Calculated properties

Task: estimate the PBEsol+D3(BJ) result for GaAl2B3N3P3 [P-62m].
Answer: mixing enthalpy with respect to P-6m2 AlBNP and P-6m2 GaBNP -4.499 meV per atom